Simulation summary

DFT-r2SCAN gives cubic CCo6Zr2 [Fm-3m] an interband ε2 (3 eV) of 28 and an interband ε2 (5 eV) of 13.
DFT-r2SCAN predicts that tetragonal Al2GaSc [P4/mmm] has an interband ε2 (3 eV) of 18 and an interband ε2 (5 eV) of 13.
DFT-r2SCAN gives monoclinic Ca2Ga3Sr2 [C2/m] an interband ε2 (3 eV) of 5.7 and an interband ε2 (5 eV) of 3.4.
DFT-r2SCAN predicts that hexagonal La2Pt3Zn6 [P-62m] has an interband ε2 (3 eV) of 9.8 and an interband ε2 (5 eV) of 5.4.
r²SCAN+rVV10 gives rhombohedral RuSeTh2 [R-3m] an interband ε2 (3 eV) of 17 and an interband ε2 (5 eV) of 15.
DFT-r2SCAN predicts that orthorhombic AuCaGe [Imm2] has an interband ε2 (3 eV) of 18 and an interband ε2 (5 eV) of 6.2.
DFT-r2SCAN gives NiRhPt2 [P4/mmm] an interband ε2 (0.5 eV) of 102, an interband ε2 (0.75 eV) of 61, an interband ε2 (1 eV) of 46, an interband ε2 (1.25 eV) of 43, an interband ε2 (1.5 eV) of 35 and an interband ε2 (2 eV) of 26.
r²SCAN+rVV10 predicts that monoclinic ordered YSb0.25As0.5P0.25 [P2/m] has an interband ε2 (0.5 eV) of 4.6, an interband ε2 (0.75 eV) of 1.8, an interband ε2 (1 eV) of 7.4, an interband ε2 (1.25 eV) of 12, an interband ε2 (1.5 eV) of 13 and an interband ε2 (2 eV) of 10.